First-principles data

- K3NbO2S2 [#42]: MACE-MPA-0+D3(BJ) (machine-learned potential) (remark: doubtful: it relaxed to a cell whose proportions differ from the given one's by over 8%) volume 24.6 Å³/atom